Calculated properties

formula; symmetry; system; method; remark; result
an isolated pair of neutral Ne and Sc atoms; -; lowest electronic state found, spin-unrestricted; scalar-relativistic r2SCAN; -; "expectation value of S² (0.9 Å apart) 0.79; expectation value of S² (1 Å apart) 0.77; expectation value of S² (1.1 Å apart) 0.77; expectation value of S² (1.2 Å apart) 0.77; expectation value of S² (1.3 Å apart) 0.77; expectation value of S² (1.4 Å apart) 0.78"
B20 AuBe; -; DFT-r2SCAN optimised crystal structure; r2SCAN + Boltzmann transport with a constant mean free path; "this method missed its lab check; the mean Hall coefficient's sign depends on the scattering that is assumed"; ordinary weak-field Hall coefficient at 295 K (negative if electron-like) 4.62 ×10⁻¹⁰ m³/C
a-In–Ga–Zn–O with cation ratio In:Ga:Zn = 1:3:2; -; "O atom (bonded to 1 In, 1 Ga and 1 Zn; 3.91 Å from the defect) at an O vacancy holding two H (charge 0; as two H on metals; the missing O was bonded to 1 In, 1 Ga and 2 Zn; nearest metals Zn at 1.7 Å, Ga at 1.9 Å, Zn at 2.3 Å, In at 2.4 Å and Zn at 3.5 Å)"; DFT-r2SCAN; "such values missed their lab check; a learned potential made the glass"; "quadrupole coupling C_Q of ¹⁷O 5.24 MHz; field-gradient asymmetry η 0.50"
antipolar orthorhombic (Pbca) Hf0.5Zr0.5O2 with Te on 3.12% of the cation sites; -; stress-free, one quasi-random Zr16Hf15TeO64 cell; DFT (LDA); not checked against measurements; "shortest edge of the pseudocubic cell 4.977 Å; middle edge of the pseudocubic cell 5.026 Å; longest edge of the pseudocubic cell 5.201 Å"
non-crystalline SiBCN with 8 atom % H (represented by Si28B24N54C8H10); -; reaction B-C + H2 → B-H + H-C of one molecule with one B-C bond, at one 1.72 Å bond picked for a low transition state, with the attacked B bonded to 1 N and 2 C, and the leaving C to 4 B at angles of 87°, 109° and 119° to the bond, in the product; r2SCAN+rVV10; the glass is a bond-switching model; "Bader charge of the attacked B 2.03 e; Bader charge of the leaving C -2.00 e; Bader charge of the molecule's attacking H -0.63 e; Bader charge of the transferred H 0.03 e"
SiO2(101) surface (α-cristobalite) bearing 4.9 OH/nm² as single silanols; -; "reaction O-Hf(NEt2)3* + H2O + H2O → O-Hf(NEt2)2(OH)* + HNEt2 + H2O (co-reactant's ligand exchange; following O-H* + Hf(NEt2)4 → O-Hf(NEt2)3* + HNEt2; the grafted Hf is bonded to one O and one OH of the surface), slab model with a 1.63 nm² lateral cell"; rev-vdW-DF2//r2SCAN+rVV10; "r2SCAN+rVV10 missed its lab check on barriers; a barrierless path may exist; a higher saddle may lie on the way; a lower path may exist; other bonds change too"; "reverse barrier (from the adsorbed products) 1.35 eV; overall barrier (largest rise from any state to a later one, desorption included) 0.74 eV"
strontium titanate; Pm-3m; cubic perovskite lattice, sheared along [001] on the (110) plane, other strains unconstrained; DFT-r2SCAN; in r2SCAN the structure is unstable, or nearly so, even before it's strained; "distance between the Sr-O neighbours that the load stretches most (at 17.5% shear strain) 2.839 Å; distance between the Sr-O neighbours that the load stretches most (at 21% shear strain) 2.874 Å; distance between the Sr-O neighbours that the load stretches most (at 24.5% shear strain) 2.916 Å; distance between the Sr-O neighbours that the load stretches most (at 28% shear strain) 2.967 Å; distance between the Sr-O neighbours that the load stretches most (at 31.5% shear strain) 3.024 Å; distance between the Sr-O neighbours that the load stretches most (at 35% shear strain) 3.089 Å"
oxygen interstitial defect in amorphous In-Ga-Zn oxide of metal composition In:Ga:Zn = 3:1:1; -; at a site where it rests at charge 0 as a peroxide ion, with O bonded to In at 2.16 Å, In at 2.19 Å, and O bonded to In at 2.16 Å, In at 2.19 Å, Zn at 2.48 Å; DD-PBE0; "a learned potential made the glass; not checked against measurements, and a related check on crystals missed; one site in one model"; "transition level below conduction band (0/-2) 0.97 eV; transition level above valence band (0/-2) 1.93 eV"
NaSn2As2; R-3m; DFT-r2SCAN optimised crystal structure; r2SCAN with spin–orbit coupling + Boltzmann transport with a constant relaxation time; "the same calculation in r2SCAN missed its lab check on Hall coefficients for a constant mean free path; without dispersion, so weakly bound layers or chains may lie too far apart; the mean Hall coefficient's sign depends on the scattering that is assumed; so anisotropic that a polycrystal's value can lie far from the mean"; "ordinary weak-field Hall coefficient at 295 K (negative if electron-like) (field along a) -8.32 ×10⁻¹⁰ m³/C; ordinary weak-field Hall coefficient at 295 K (negative if electron-like) (field along c) -5.36 ×10⁻¹⁰ m³/C; ordinary weak-field Hall coefficient at 295 K (negative if electron-like) (averaged over directions) -7.33 ×10⁻¹⁰ m³/C"
molybdenum disilicide; I4/mmm; Ru(Si); DFT-r2SCAN; not checked against measurements; "formation energy relative to that of Ru's most stable site (extreme Mo-rich limit, where a native defect costs no energy) 0.00 eV; formation energy relative to that of Ru's most stable site (extreme Si-rich limit, where a native defect costs no energy) 8.30 eV; formation energy relative to that of Ru's most stable site (chemical potentials midway between their two extremes) 3.87 eV"
gaseous ZrF4(OMe2); -; name: (dimethyl ether)tetrafluorozirconium; binary-encounter-Bethe (BEB) theory on Hartree-Fock orbitals with an ωB97M-V threshold; "not checked against measurements; Hartree-Fock's electronic state may differ from DFT's"; "peak total electron-impact ionization cross section 13.3 Å²; electron energy at the peak of the ionization cross section 106 eV"
MoO2Cl2 adsorbed on fluorinated bixbyite In2O3(111), with 3.4 bridging F per nm²; -; coverage 0.56 per nm², intact; r2SCAN+rVV10; a bond of the surface opens; "deformation energy of the surface 2.41 eV; deformation energy of the adsorbate 1.77 eV; interaction energy of the deformed adsorbate and surface -6.10 eV; nonlocal dispersion term of the adsorption energy -0.52 eV; zero-point energy change on adsorption 0.04 eV; highest harmonic wavenumber of the adsorbate 1025 cm-1"